Computed values

At the RPA@r²SCAN level, TaMoRu2Au2 (Amm2) (remark: doubtful: the cell and its end members may not have kept one structure) shows an alloy formation enthalpy from the I4mm parent compounds TaRuAu and MoRuAu of 19.75 meV atom⁻¹.